First-principles data

We ran r²SCAN on Ru on the Co site at the Σ9 (221)[1-10] symmetric tilt GB in CaF₂-type CoSi2 (0.79 solute atoms per nm²) (remark: not checked against measurements) and found that its segregation energy from the same sort of site in bulk CoSi2 (negative if bound) (most stable site) is -0.80 eV.